Calculated properties

- SnWO4 (C2/c): MPB, on r²SCAN with the gap of HSE06 min. pitch of two adjacent waveguides operating at 450 nm 516 nm